First-principles data

According to r2SCAN, an In atom (bonded to 6 O; 3.94 Å from the defect) at an O vacancy (charge 0; the missing O was bonded to 2 Ga and 1 Zn; nearest metals Ga at 1.6 Å, Zn at 1.6 Å, Ga at 1.7 Å, Zn at 3.1 Å and In at 3.3 Å) in amorphous InGaZnO4 (remark: such values missed their lab check, which had only other elements; a learned potential made the glass) has a ¹¹⁵In NQCC (C_Q) of -211 MHz and an EFG tensor asymmetry of 0.41.